Calculated properties

| formula | symmetry | functional | number of electrons in occupied 3d states per V atom | band center ε_3d − E_F of occupied V states [eV] | number of electrons in occupied 3p states per Al atom | band center ε_3p − E_F of occupied Al states [eV] |
|---|---|---|---|---|---|---|
| Al₅V | P6₃22 | r2SCAN meta-GGA | 4.1 | -1.25 | 2.2 | -4.09 |